DFT results

Formula & Space group & Case & Functional & Remark & Reciprocal of the direction-averaged inverse hole effective mass [m_e] \\
\hline
PbHfO₃ (lead hafnate) & Pbam & uniaxially strained by +1% along [010], zero transverse strain & DFT-PBE & doubtful & 0.718 \\
GaBP₂ & R3m & - & SCAN & - & 0.262 \\
PbGe₄Se₂Te₃ & Cm & - & DFT-PBEsol & doubtful: the gap is so narrow that the bands may be inverted & 0.076 \\
BaSr2Ti3O9 & P-3m1 & - & LDA+U & doubtful & 1.087 \\